HSE06 gives a (110) film of HgTl (about 11 Å thick, with Mg for the outermost Hg) (remark: doubtful) an average DOS within approximately ±0.2 eV of the Fermi level of 0.411 states/eV per atom.
PBEsol gives VCoSi(112̄0) surface (P6₃mc) (t_film = 7.7 Å) an average DOS within approximately ±0.2 eV of the Fermi level of 1.106 states/eV per atom.
LDA gives Zr₂FeSi₂(100) surface (P4/mbm) (t_film = 6.1 Å) an average DOS within approximately ±0.2 eV of the Fermi level of 0.844 states/eV per atom.
r2SCAN gives RuNi₄Al₅(110) surface (P4/m) (t_film = 13.6 Å) an average DOS within approximately ±0.2 eV of the Fermi level of 0.434 states/eV per atom.
PBEsol gives Heusler Zr₂TiAl(110) surface (t_film = 9.5 Å) an average DOS within approximately ±0.2 eV of the Fermi level of 1.401 states/eV per atom, a spin polarization near EF of 10.46 % and a largest local spin magnetic moment μ_spin of 0.456 Bohr magnetons.
HSE06 predicts that MoIr₃(0001) surface (P6₃/mmc) (t_film = 4.4 Å) has an average DOS within approximately ±0.2 eV of the Fermi level of 0.717 states/eV per atom.
r2SCAN predicts that YSc₄(110) surface (I4/m) (t_film = 15.5 Å) has an average DOS within approximately ±0.2 eV of the Fermi level of 1.832 states/eV per atom.
HSE06 predicts that a (110) film of Ti2TaMo3 (about 9 Å thick, with W for the outermost Ti) has an average DOS within approximately ±0.2 eV of the Fermi level of 0.625 states/eV per atom.
r2SCAN gives Ru₃PtGa₄ (R3̄m) an average DOS within approximately ±0.2 eV of the Fermi level of 0.273 states/eV per atom.
LDA predicts that CoPt₃(110) surface (P4/mmm) (t_film = 7.7 Å) (remark: doubtful) has an average DOS within approximately ±0.2 eV of the Fermi level of 1.282 states/eV per atom.
r²SCAN+rVV10 predicts that Sn₂SiGe₂(010) surface (C2/m) (t_film = 5.7 Å) has an average DOS within approximately ±0.2 eV of the Fermi level of 0.378 states/eV per atom.
WC predicts that Ta₂Al(101) surface (I4/mcm) (t_film = 17.8 Å) has an average DOS within approximately ±0.2 eV of the Fermi level of 0.699 states/eV per atom.
PBEsol+SOC gives BaYPt₂(110) surface (P4/mmm) (t_film = 5.0 Å) (remark: doubtful) an average DOS within approximately ±0.2 eV of the Fermi level of 0.491 states/eV per atom.
r²SCAN+SOC predicts that Ti₂AgAl₃(010) surface (Cmmm) (t_film = 6.2 Å) has an average DOS within approximately ±0.2 eV of the Fermi level of 0.953 states/eV per atom.
N12 predicts that Ba₆PdAg₅(100) surface (Cmmm) (t_film = 8.4 Å) has an average DOS within approximately ±0.2 eV of the Fermi level of 0.824 states/eV per atom.
r2SCAN gives TiMoCu(100) surface (P4/nmm) (t_film = 4.7 Å) an average DOS within approximately ±0.2 eV of the Fermi level of 0.896 states/eV per atom.
PBEsol gives CaZn₃Ga (I4mm) an average DOS within approximately ±0.2 eV of the Fermi level of 0.407 states/eV per atom.
HSE06 gives Nb₅Ru₆Pt(001) surface (Immm) (t_film = 12.7 Å) an average DOS within approximately ±0.2 eV of the Fermi level of 0.520 states/eV per atom.
r²SCAN+SOC predicts that IrAl₂(101̄0) surface (P6̄2m) (t_film = 18.4 Å) has an average DOS within approximately ±0.2 eV of the Fermi level of 0.317 states/eV per atom.
vdW-DF-C09 predicts that the (010) surface of V3Cu (Cmmm) (9.7 Å film) has an average DOS within approximately ±0.2 eV of the Fermi level of 1.090 states/eV per atom.
r2SCAN gives a film with its surfaces parallel to the (100) planes of CaCuAl (approximately 14 Å thick, indexed in the unit cell of the ordered structure) an average DOS within approximately ±0.2 eV of the Fermi level of 0.412 states/eV per atom.
r²SCAN+SOC gives HfPt₂Au(110) surface (P4/mmm) (t_film = 9.7 Å) an average DOS within approximately ±0.2 eV of the Fermi level of 0.374 states/eV per atom.
HSE06 predicts that Sc₆IrCo₅(010) surface (Cmmm) (t_film = 13.1 Å) has an average DOS within approximately ±0.2 eV of the Fermi level of 0.315 states/eV per atom and a largest local spin magnetic moment μ_spin of 1.753 Bohr magnetons.
r2SCAN predicts that Ra₂LuMoO₆(110) surface (Fm3̄m) (t_film = 5.9 Å) has an average DOS within approximately ±0.2 eV of the Fermi level of 0.536 states/eV per atom.